Simulation summary

Within r²SCAN+rVV10//rev-vdW-DF2, the dissociation of adsorbed CH3CHCHCH2 into adsorbed CH2CHCHCH2 and H on Ru(10-15) (remark: not checked against measurements) is found to have a reaction energy at infinite separation of the adsorbed species of -0.68 eV. *SiHN(C(CH3)(NCH3))(CH3) → *SiN(C(CH3)(NCH3))(CH3) + *H over Ir(111) was studied in optB88-vdW//rev-vdW-DF2 (remark: not checked against measurements), where its reaction energy at infinite separation of the adsorbed species equals 0.08 eV. Within optB88-vdW//r²SCAN+rVV10, the reaction C3H7Si* → C3H7* + Si* at a full inhibitor layer of trichloro(propyl)silane (bound by Si(nPr)Cl3 → SiC3H7* + 3 Cl*; 2.0 per nm²) on bare molybdenum(110) (1.54 nm² cell) (remark: r2SCAN+rVV10 missed its lab check on layers' densities and losses; other bonds change too; the products may lie far above their lowest places) is found to have an energy of reaction to the adsorbed products of 1.38 eV. Within ωB97M-V//r²SCAN+rVV10, the reaction O-H* + MoCp2H2 → O-MoH(C5H5)2* + H2 (MoCp2H2 = bis(cyclopentadienyl)dihydridomolybdenum) on methylated amorphous SiO2 with 2.8 Si-CH3/nm² and 1.4 OH/nm² (model of SiOCH) (1.45 nm² cell) (remark: not checked against measurements; one patch of a glass that a learned potential made; the slab may have a lower form) is found to have an E(adsorbed products) − E(separated reactants) of -0.64 eV, an overall reaction energy, separated reactants to separated products of -0.53 eV and a gaseous product desorption energy of 0.11 eV.